Relaxed structures from a DFT study of the Se vacancy at the Zn core of the 30° Shockley partial in ZnSe (F-43m)

They can include metastable forms and reference structures, such as a clean host or a free molecule. Learned potentials proposed many of the starting structures, and made any amorphous part.

The defect in the dipole's cell (Se287Zn288, charge +2), relaxed in r2SCAN:
575
Lattice="21.4935 -19.6491 0.9503 20.2659 19.6491 -1.1305 0 0 16.0278" pbc="T T T"
Se 11.007 9.404 -0.544
Zn 27.236 10.226 -0.519
Se 13.351 12.687 -0.451
Se 27.238 12.662 -0.473
Se 15.689 6.125 -0.38
Zn 24.946 6.966 -0.391
Se 17.989 9.39 -0.372
Se 24.933 9.405 -0.414
Zn 13.33 10.212 -0.445
Zn 20.303 10.21 -0.363
Zn 15.685 13.477 -0.364
Zn 22.631 13.494 -0.371
Zn 22.723 3.681 -0.268
Se 22.656 6.127 -0.336
Zn 18.006 6.935 -0.339
Se 20.318 12.666 -0.343
Se 22.679 15.949 -0.297
Zn 18.072 16.767 -0.264
Se 25.266 -0.41 -0.082
Zn 20.589 0.403 -0.103
Zn 29.278 3.987 -0.067
Zn 25.439 -2.868 0.105
Se 30.208 -3.584 0.215
Se 13.912 -6.982 0.325
Zn 30.184 -6.09 0.31
Zn 11.545 -2.893 0.278
Zn 9.29 -6.199 0.532
Se 9.282 -3.769 0.596
Zn 32.559 -2.9 0.571
Se 37.231 -3.707 0.651
Zn 4.728 -2.863 0.777
Se 32.783 -0.414 0.849
Se 39.684 -0.418 0.81
Zn 37.391 0.416 0.839
Se 4.876 -0.406 0.948
Zn 9.404 0.362 0.948
Zn 2.577 0.431 0.997
Se 37.511 2.869 1
Zn 5.113 3.693 1.206
Zn 33.087 3.783 1.153
Zn 30.717 0.601 1.347
Se 33.059 6.194 1.273
Se 9.809 2.791 1.357
Zn 7.51 6.925 1.396
Se 30.765 2.984 1.489
Se 12.162 6.069 1.527
Zn 28.392 7.041 1.502
Se 28.404 9.453 1.487
Zn 26.086 13.481 1.548
Zn 12.175 3.579 1.564
Se 26.119 6.155 1.615
Zn 14.483 6.906 1.609
Se 14.49 9.378 1.567
Se 21.465 9.392 1.639
Zn 16.814 10.191 1.628
Zn 23.771 10.219 1.599
Se 16.839 12.656 1.639
Se 23.775 12.666 1.624
Se 16.946 2.852 1.719
Zn 19.253 3.67 1.749
Zn 26.099 3.722 1.73
Se 19.182 6.121 1.672
Zn 21.487 6.942 1.669
Zn 19.162 13.477 1.664
Se 19.216 15.937 1.73
Zn 21.537 16.775 1.718
Se 23.856 2.848 1.769
Se 14.849 -0.431 1.92
Se 21.772 -0.421 1.915
Se 28.678 -0.419 1.932
Zn 17.137 0.406 1.896
Zn 24.064 0.403 1.907
Se 24.258 -16.766 2.111
Zn 19.589 -15.95 2.11
Se 19.621 -3.682 2.074
Se 26.634 -3.673 2.138
Zn 14.975 -2.882 2.12
Zn 21.928 -2.873 2.068
Se 19.681 -13.499 2.197
Se 26.659 -13.497 2.229
Zn 22.007 -12.674 2.184
Se 22.032 -10.218 2.203
Zn 17.411 -9.396 2.241
Zn 24.354 -9.405 2.222
Se 17.379 -6.95 2.214
Se 24.35 -6.943 2.182
Zn 19.689 -6.135 2.165
Zn 26.67 -6.144 2.23
Zn 28.961 -2.899 2.186
Zn 15.116 -12.651 2.29
Se 15.098 -10.218 2.323
Se 29.015 -10.243 2.31
Se 31.35 -6.932 2.336
Zn 12.748 -6.159 2.332
Se 12.695 -3.723 2.283
Zn 31.333 -9.418 2.394
Zn 10.466 -9.422 2.477
Se 10.447 -6.991 2.523
Zn 33.689 -6.17 2.508
Se 33.742 -3.694 2.573
Zn 8.155 -2.928 2.617
Zn 36.094 -2.901 2.667
Se 5.84 -3.723 2.76
Se 36.247 -0.435 2.847
Zn 40.858 0.422 2.822
Se 8.301 -0.528 2.857
Zn 33.997 0.452 2.869
Se 1.392 -0.413 2.971
Zn 6.045 0.412 2.991
Se 34.14 2.883 3.146
Zn 36.467 3.709 3.054
Se 6.28 2.853 3.215
Zn 31.907 7.007 3.297
Zn 8.67 3.549 3.386
Se 8.672 6.052 3.404
Zn 29.551 3.8 3.536
Se 29.587 6.211 3.467
Zn 10.988 6.906 3.51
Se 11 9.386 3.46
Zn 27.232 10.235 3.514
Se 27.23 12.666 3.543
Se 13.411 2.825 3.615
Se 15.681 6.111 3.625
Zn 24.948 6.966 3.631
Se 17.985 9.383 3.635
Se 24.932 9.405 3.599
Zn 13.327 10.191 3.564
Zn 20.301 10.204 3.646
Se 13.356 12.662 3.567
Zn 15.687 13.465 3.645
Zn 22.629 13.487 3.639
Se 27.323 2.882 3.702
Zn 15.734 3.651 3.699
Se 22.657 6.126 3.678
Zn 18 6.925 3.669
Se 20.315 12.66 3.663
Se 22.673 15.942 3.709
Zn 18.082 16.761 3.746
Se 20.422 2.848 3.773
Zn 22.707 3.681 3.775
Se 11.348 -0.54 3.939
Se 18.306 -0.42 3.912
Se 25.231 -0.429 3.937
Zn 13.61 0.38 3.869
Zn 20.601 0.402 3.91
Zn 27.478 0.453 3.921
Se 20.749 -16.773 4.104
Zn 23.085 -15.944 4.108
Se 16.149 -3.69 4.129
Se 23.11 -3.684 4.089
Zn 18.446 -2.87 4.07
Zn 25.423 -2.888 4.121
Se 23.162 -13.49 4.185
Zn 18.559 -12.668 4.215
Zn 25.491 -12.675 4.222
Se 18.562 -10.219 4.24
Se 25.522 -10.212 4.231
Zn 20.878 -9.402 4.209
Se 20.856 -6.947 4.175
Se 27.86 -6.935 4.248
Zn 16.214 -6.137 4.22
Zn 23.17 -6.142 4.178
Se 30.205 -3.622 4.234
Se 16.242 -13.497 4.277
Zn 13.943 -9.405 4.337
Zn 27.851 -9.41 4.296
Se 13.913 -6.968 4.328
Zn 30.185 -6.122 4.326
Zn 11.534 -2.916 4.319
Se 11.627 -10.218 4.466
Zn 9.28 -6.194 4.55
Se 9.257 -3.768 4.623
Zn 32.56 -2.916 4.574
Se 37.242 -3.719 4.667
Zn 4.723 -2.878 4.79
Se 39.717 -0.427 4.826
Se 4.832 -0.418 4.941
Se 32.777 -0.423 4.853
Zn 37.431 0.411 4.862
Zn 2.547 0.435 4.982
Se 37.586 2.861 5.043
Zn 5.095 3.697 5.201
Zn 33.087 3.783 5.185
Se 33.067 6.199 5.275
Zn 30.747 0.648 5.417
Zn 7.5 6.934 5.371
Se 9.901 2.793 5.451
Se 30.764 3.016 5.498
Se 12.181 6.114 5.536
Zn 28.414 7.003 5.499
Se 28.411 9.428 5.497
Zn 12.209 3.649 5.586
Se 26.131 6.145 5.623
Zn 14.504 6.925 5.617
Se 14.497 9.39 5.581
Se 21.467 9.391 5.649
Zn 16.82 10.197 5.634
Zn 23.774 10.217 5.615
Se 23.778 12.665 5.634
Zn 26.091 13.481 5.568
Se 16.943 2.853 5.726
Zn 26.161 3.711 5.716
Se 19.183 6.119 5.683
Zn 21.49 6.94 5.685
Se 16.843 12.659 5.651
Zn 19.165 13.48 5.672
Se 19.222 15.938 5.743
Zn 21.544 16.779 5.727
Se 23.896 2.85 5.776
Zn 19.254 3.667 5.77
Se 14.818 -0.425 5.901
Se 21.769 -0.422 5.933
Se 28.702 -0.411 5.944
Zn 10.288 0.353 5.868
Zn 17.118 0.406 5.888
Zn 24.055 0.405 5.929
Se 24.242 -16.764 6.11
Zn 19.641 -15.946 6.132
Se 19.618 -3.682 6.085
Se 26.634 -3.674 6.147
Zn 14.98 -2.869 6.127
Zn 21.923 -2.874 6.079
Se 19.7 -13.495 6.211
Se 26.651 -13.494 6.225
Zn 22.021 -12.671 6.197
Se 22.039 -10.215 6.213
Zn 17.413 -9.394 6.249
Zn 24.36 -9.406 6.232
Se 17.379 -6.948 6.223
Se 24.351 -6.943 6.192
Zn 19.688 -6.133 6.175
Zn 26.672 -6.147 6.24
Zn 28.96 -2.898 6.195
Zn 15.122 -12.648 6.294
Se 15.101 -10.213 6.33
Se 29.012 -10.241 6.309
Zn 12.752 -6.174 6.345
Se 12.709 -3.739 6.295
Zn 31.336 -9.429 6.401
Se 31.352 -6.945 6.351
Zn 10.462 -9.425 6.49
Se 10.45 -6.997 6.528
Zn 33.691 -6.178 6.517
Se 33.742 -3.701 6.579
Zn 8.148 -2.885 6.658
Zn 36.095 -2.906 6.674
Se 5.843 -3.72 6.773
Se 36.255 -0.44 6.848
Zn 40.882 0.42 6.843
Se 8.2 -0.45 6.86
Zn 34.006 0.449 6.875
Zn 5.97 0.471 6.945
Se 1.419 -0.411 6.991
Zn 36.487 3.712 7.065
Se 6.272 2.899 7.208
Se 34.169 2.877 7.154
Zn 31.922 7.002 7.308
Zn 8.655 3.675 7.367
Se 8.66 6.134 7.398
Zn 29.564 3.803 7.532
Se 29.603 6.209 7.483
Zn 10.997 6.922 7.525
Se 11.003 9.401 7.476
Zn 27.253 10.205 7.533
Se 13.443 2.85 7.623
Se 15.688 6.125 7.636
Zn 24.97 6.954 7.64
Se 17.987 9.391 7.643
Se 24.943 9.395 7.609
Zn 13.329 10.204 7.579
Se 27.243 12.647 7.554
Se 13.352 12.676 7.586
Zn 22.63 13.495 7.644
Se 27.345 2.876 7.716
Zn 15.756 3.672 7.712
Se 22.673 6.122 7.689
Zn 18.005 6.936 7.676
Zn 20.301 10.211 7.651
Se 20.317 12.666 7.671
Zn 15.686 13.467 7.655
Se 22.679 15.949 7.719
Se 20.456 2.855 7.785
Zn 22.76 3.675 7.795
Zn 18.078 16.762 7.754
Se 18.299 -0.412 7.915
Se 25.244 -0.425 7.946
Zn 13.713 0.424 7.918
Zn 20.6 0.407 7.925
Zn 27.497 0.449 7.942
Se 11.471 -0.47 7.974
Se 20.772 -16.775 8.134
Zn 23.103 -15.945 8.128
Se 16.149 -3.685 8.136
Se 23.112 -3.68 8.096
Zn 18.448 -2.861 8.081
Zn 25.423 -2.882 8.13
Se 23.172 -13.489 8.199
Zn 18.562 -12.665 8.223
Zn 25.503 -12.68 8.235
Se 18.565 -10.217 8.247
Se 25.527 -10.216 8.242
Zn 20.88 -9.399 8.216
Se 20.857 -6.945 8.182
Zn 16.216 -6.134 8.228
Zn 23.171 -6.138 8.186
Se 30.205 -3.619 8.239
Se 16.246 -13.495 8.283
Zn 13.943 -9.406 8.347
Zn 27.857 -9.419 8.309
Se 13.916 -6.969 8.343
Se 27.862 -6.94 8.257
Zn 30.184 -6.116 8.334
Zn 11.546 -2.893 8.295
Se 11.63 -10.219 8.476
Zn 9.29 -6.201 8.55
Se 9.283 -3.771 8.611
Zn 32.563 -2.913 8.578
Se 37.238 -3.718 8.679
Zn 4.728 -2.863 8.792
Se 39.708 -0.425 8.83
Se 32.796 -0.433 8.852
Zn 37.422 0.414 8.869
Se 4.878 -0.406 8.964
Zn 2.579 0.432 9.014
Zn 9.402 0.362 8.961
Se 37.575 2.863 9.068
Zn 5.114 3.694 9.222
Zn 33.089 3.756 9.175
Se 33.066 6.183 9.287
Zn 30.768 0.634 9.416
Se 9.806 2.791 9.37
Zn 7.511 6.928 9.414
Se 30.78 3 9.501
Se 12.16 6.069 9.542
Zn 28.458 6.929 9.545
Se 28.426 9.375 9.521
Zn 12.172 3.579 9.578
Se 26.152 6.138 9.642
Zn 14.481 6.905 9.625
Se 14.491 9.376 9.589
Zn 16.813 10.191 9.643
Zn 23.771 10.219 9.611
Se 23.775 12.666 9.637
Zn 26.087 13.479 9.564
Se 16.949 2.854 9.734
Se 19.182 6.122 9.685
Zn 21.488 6.944 9.681
Se 21.464 9.394 9.652
Se 16.841 12.655 9.66
Zn 19.162 13.478 9.679
Zn 21.538 16.776 9.734
Se 23.973 2.863 9.804
Zn 19.256 3.671 9.765
Zn 26.272 3.706 9.775
Se 19.218 15.937 9.75
Se 14.85 -0.431 9.935
Se 21.797 -0.408 9.942
Zn 17.138 0.408 9.913
Zn 24.094 0.417 9.95
Se 28.711 -0.395 9.964
Se 24.259 -16.764 10.129
Zn 19.632 -15.946 10.147
Se 19.629 -3.675 10.092
Zn 14.975 -2.882 10.137
Zn 21.937 -2.861 10.091
Se 19.696 -13.494 10.221
Se 26.66 -13.495 10.247
Zn 22.018 -12.668 10.203
Se 22.038 -10.212 10.221
Zn 24.359 -9.399 10.238
Se 17.384 -6.946 10.23
Se 24.353 -6.937 10.198
Zn 19.693 -6.128 10.184
Zn 26.672 -6.134 10.242
Se 26.636 -3.664 10.152
Zn 28.956 -2.869 10.191
Zn 15.111 -12.655 10.296
Se 15.104 -10.219 10.336
Se 29.016 -10.24 10.331
Zn 17.414 -9.393 10.255
Se 12.695 -3.725 10.3
Zn 31.334 -9.411 10.415
Se 31.349 -6.924 10.366
Zn 12.746 -6.162 10.351
Zn 10.458 -9.428 10.497
Se 10.445 -6.996 10.542
Zn 33.684 -6.146 10.535
Se 33.726 -3.664 10.608
Zn 8.155 -2.93 10.631
Zn 36.087 -2.899 10.684
Se 5.84 -3.725 10.775
Zn 40.864 0.423 10.847
Se 8.302 -0.529 10.872
Se 36.25 -0.437 10.856
Zn 33.996 0.437 10.916
Se 1.397 -0.413 10.989
Zn 6.047 0.414 11.006
Zn 36.453 3.713 11.085
Se 6.282 2.855 11.23
Se 34.13 2.871 11.175
Zn 31.895 6.996 11.313
Zn 8.671 3.552 11.401
Se 8.674 6.056 11.42
Se 29.645 6.052 11.533
Zn 10.99 6.911 11.525
Se 11.003 9.392 11.478
Zn 27.241 10.218 11.51
Se 13.408 2.824 11.627
Se 15.679 6.11 11.638
Zn 24.95 6.967 11.625
Se 17.985 9.384 11.649
Se 24.934 9.405 11.607
Zn 13.327 10.202 11.581
Se 13.355 12.677 11.585
Se 27.231 12.653 11.552
Zn 22.628 13.49 11.65
Zn 15.729 3.65 11.709
Se 22.66 6.127 11.685
Zn 17.997 6.927 11.679
Zn 20.299 10.207 11.656
Se 20.315 12.662 11.678
Zn 15.688 13.473 11.662
Se 22.673 15.944 11.723
Se 20.442 2.853 11.779
Se 27.538 2.92 11.777
Zn 29.959 3.598 11.829
Zn 22.735 3.68 11.763
Zn 18.077 16.765 11.762
Se 18.311 -0.418 11.927
Zn 13.607 0.379 11.881
Zn 20.605 0.407 11.925
Se 11.345 -0.542 11.954
Se 25.311 -0.392 11.967
Zn 27.578 0.49 12.018
Se 20.766 -16.773 12.145
Zn 23.097 -15.939 12.133
Se 16.151 -3.693 12.145
Se 23.138 -3.662 12.107
Zn 18.448 -2.869 12.087
Zn 25.453 -2.851 12.146
Se 23.169 -13.483 12.205
Zn 18.553 -12.666 12.232
Zn 25.496 -12.664 12.24
Se 25.528 -10.2 12.248
Zn 20.88 -9.394 12.226
Se 20.866 -6.938 12.191
Zn 16.213 -6.141 12.236
Zn 23.183 -6.123 12.196
Se 30.191 -3.573 12.246
Se 16.233 -13.499 12.291
Se 18.562 -10.217 12.256
Zn 13.941 -9.418 12.35
Zn 27.855 -9.39 12.314
Se 13.912 -6.979 12.344
Se 27.865 -6.91 12.264
Zn 30.182 -6.078 12.346
Zn 11.532 -2.918 12.334
Se 11.627 -10.234 12.481
Zn 9.277 -6.197 12.564
Se 9.255 -3.77 12.638
Zn 32.515 -2.792 12.576
Se 37.237 -3.712 12.686
Zn 4.722 -2.874 12.801
Se 39.703 -0.422 12.843
Se 32.619 -0.262 12.833
Zn 37.412 0.41 12.877
Se 4.832 -0.415 12.956
Zn 2.549 0.437 13
Zn 30.87 1.528 13.13
Se 37.561 2.861 13.072
Zn 32.677 3.608 13.059
Zn 5.101 3.702 13.218
Se 32.988 6.058 13.274
Zn 7.504 6.944 13.385
Zn 28.409 6.98 13.443
Se 9.902 2.794 13.465
Se 12.184 6.114 13.549
Se 28.412 9.408 13.497
Zn 12.21 3.649 13.599
Se 26.122 6.157 13.627
Zn 14.506 6.927 13.63
Se 14.5 9.392 13.592
Zn 16.822 10.2 13.648
Zn 23.769 10.221 13.616
Se 23.776 12.668 13.644
Zn 26.087 13.487 13.568
Se 16.938 2.851 13.733
Zn 26.181 3.729 13.656
Se 19.178 6.12 13.69
Zn 21.483 6.943 13.684
Se 21.463 9.393 13.658
Se 16.846 12.662 13.665
Zn 19.166 13.483 13.686
Zn 21.543 16.78 13.741
Se 23.915 2.857 13.77
Zn 19.247 3.668 13.763
Se 19.222 15.942 13.757
Se 14.814 -0.429 13.913
Se 21.783 -0.417 13.943
Zn 10.287 0.354 13.882
Zn 17.113 0.404 13.898
Zn 24.072 0.409 13.928
Se 29 -0.13 13.97
Se 24.25 -16.762 14.132
Se 19.623 -3.686 14.099
Zn 14.978 -2.873 14.139
Zn 21.93 -2.871 14.092
Zn 19.623 -15.944 14.156
Se 19.695 -13.493 14.227
Se 26.656 -13.488 14.241
Zn 22.02 -12.662 14.212
Se 22.048 -10.203 14.228
Zn 24.371 -9.377 14.246
Se 17.372 -6.968 14.236
Se 24.382 -6.907 14.205
Zn 19.682 -6.141 14.189
Se 26.714 -3.58 14.162
Zn 29.034 -2.682 14.197
Zn 15.053 -12.721 14.298
Se 15.071 -10.269 14.342
Se 29.017 -10.229 14.323
Zn 17.386 -9.421 14.262
Zn 26.705 -6.074 14.253
Se 12.707 -3.745 14.308
Zn 31.339 -9.411 14.414
Se 31.353 -6.922 14.36
Zn 12.75 -6.181 14.357
Zn 10.46 -9.434 14.495
Se 10.448 -7.005 14.541
Zn 33.683 -6.128 14.517
Se 33.716 -3.639 14.565
Zn 8.147 -2.884 14.671
Zn 36.077 -2.88 14.681
Se 5.843 -3.717 14.783
Zn 33.923 0.453 14.835
Se 8.2 -0.449 14.874
Se 36.195 -0.413 14.853
Zn 40.872 0.42 14.856
Se 1.412 -0.409 15.005
Zn 5.971 0.472 14.959
Zn 36.35 3.7 15.034
Se 33.965 2.896 15.071
Se 6.276 2.899 15.223
Zn 31.944 6.982 15.294
Zn 8.658 3.676 15.381
Se 8.663 6.136 15.41
Se 29.585 6.256 15.482
Zn 11 6.924 15.537
Se 13.444 2.85 15.636
Se 27.235 2.871 15.734
Zn 15.757 3.672 15.723
Se 20.43 2.851 15.781
Se 18.29 -0.418 15.923
Zn 13.713 0.423 15.931
Zn 27.539 0.428 15.868
Se 11.471 -0.47 15.987
Se 20.765 -16.775 16.147
Zn 23.098 -15.942 16.142
Se 16.145 -3.693 16.147
Se 23.126 -3.674 16.107
Zn 18.443 -2.867 16.09
Se 23.171 -13.486 16.211
Zn 18.535 -12.678 16.23
Zn 25.503 -12.674 16.247
Zn 20.871 -9.403 16.227
Se 20.86 -6.947 16.194
Zn 16.212 -6.142 16.238
Zn 23.176 -6.134 16.196
Se 16.207 -13.51 16.292
Se 18.553 -10.227 16.258
Se 25.529 -10.208 16.253
Zn 27.858 -9.406 16.319
Se 27.867 -6.922 16.268
Zn 13.937 -9.419 16.353
Se 11.624 -10.24 16.483
